Simulation summary

DD-RSH-CAM predicts that C on Se's site in Zn4SeS3 [P-43m] (an ordered alloy) (remark: a further charge may be stable; a charge may not be stable) has a most positive thermodynamically stable charge state of 4 e. LAK on r2SCAN geometries predicts that an O atom (bonded to 2 Ga and 1 Zn; 2.32 Å from the defect) at an O vacancy holding one H (charge -1; as H on metal; the missing O was bonded to 1 Ga and 3 Zn; nearest metals Zn at 1.7 Å, Ga at 1.7 Å, Zn at 1.8 Å, Zn at 2.1 Å and Zn at 3.7 Å) in amorphous oxide of Ga and Zn in the atomic ratio 1:1 (remark: such values missed their lab check; a learned potential made the glass; it may ionize in a larger cell; metals trap two of the electrons) has a ¹⁷O QCC (C_Q) of 5.02 MHz. r2SCAN gives Si_C at a 90° C-core Shockley partial on the (0001) basal plane of SiC [P63mc] (4H polytype, Burgers vector 1/3⟨1-100⟩, line along ⟨11-20⟩, glide plane (0001), core structure: glide set, with the double-period reconstruction, one defect per 12.3 Å of line) (remark: this method missed its lab check in Si) a defect–dislocation binding energy for q = 0, positive for attraction of 3.06 eV and a defect–dislocation binding energy for q = +1, positive for attraction of 3.51 eV. r2SCAN gives an Al substitutional on Zr in ordered Hf0.5Zr0.5O2 [Pc] (spin state with total moment 1 μB for defect charge 0 and 0 μB for defect charge -1) (remark: the same atoms are lower as another defect; from an extrapolated curve; such barriers missed their lab check, and real ones can be far lower) an electron capture barrier from Marcus theory (initial charge state 0) of 1.90 eV. transition-state theory with Eckart tunneling on r2SCAN-D4//ωB97X-D3(BJ) predicts that the exchange reaction WOF4(g) + Ga(CH3)3(g) → WO(CH3)F3(g) + Ga(CH3)2F(g) (remark: not checked against measurements; a lower saddle may exist) has a log₁₀[k_∞(100 °C)/(cm³ molec⁻¹ s⁻¹)] of -17.3, a log₁₀[k_∞(200 °C)/(cm³ molec⁻¹ s⁻¹)] of -16.8, a log₁₀[k_∞(300 °C)/(cm³ molec⁻¹ s⁻¹)] of -16.4 and a log₁₀[k_∞(400 °C)/(cm³ molec⁻¹ s⁻¹)] of -16.1. CCSD(T)//ωB97X-D3(BJ) predicts that gaseous CoI(CO)3 (name: tricarbonyliodocobalt) (remark: not checked against measurements; a ground state's spin is unsure) has a VIE of 8.39 eV and an adiabatic ionization potential of 8.35 eV. r2SCAN gives a Ga atom (neighbours O at 1.85, 1.93, 1.96, 1.98 and 2.12 Å; nearest metal Ga at 3.09 Å) in amorphous 2:3:1 indium-gallium-zinc oxide (defect-free, melt-quenched sample 8) (remark: not checked against measurements; a learned potential made the glass) an initial-state contribution to the Ga 1s binding energy shift from the average over Ga atoms in the defect-free film of 0.26 eV. HSE06-D3(BJ)//r2SCAN+rVV10 with a CCSD(T) cluster correction gives the etch step (*O)2SiF2 + CF2(g) → (*O)SiF2-CF2-*O (CF2 inserting into the Si-O back bond; once the site has reacted with 1 HF) on a-SiO2 with 4.1 F atoms/nm² (initial bonds (Å) of one Si at the site: F 1.56, F 1.57, O 1.60, O 1.60, bond broken: 1.60 Å, cell area: 1.45 nm²) (remark: r2SCAN+rVV10 missed its lab check on barriers; one patch of a glass that a learned potential made; one site of one small amorphous model; the surface is metastable, as it has a lower form) an E_a (from the adsorbed state) of 0.93 eV, a ΔE‡ measured from the separated reactants of 0.71 eV, a back-reaction barrier of 1.23 eV and an effective activation energy E_a,eff (greatest rise from any state to any later state) of 0.93 eV.